When amorphous SiO2-MgO-B2O3 (molar ratio 61.5:35.9:2.6) is calculated with r2SCAN with HSE06's shift (remark: a learned potential made the glass), the calculated band gap energy by the Tauc method is 6.31 eV and the index of refraction at 633 nm is 1.545.
We ran r2SCAN with HSE06's shift on amorphous Sn44In36W20 oxide (remark: a learned potential made the glass) and found that its calculated band gap energy by the Tauc method is 3.31 eV and its index of refraction at 633 nm is 2.052.